ordered FeGa₀.₂Al₀.₈ (P4/mmm), (110)-oriented surface, 4.0 Å thick film | PBEsol | total magnetic moment per atom 1.01 Bohr magnetons per atom
TiMnO4 (P2/c), (001) surface, 4.9 Å film | PBEsol+U (remark: not the ground state) | total magnetic moment per atom 0.50 Bohr magnetons per atom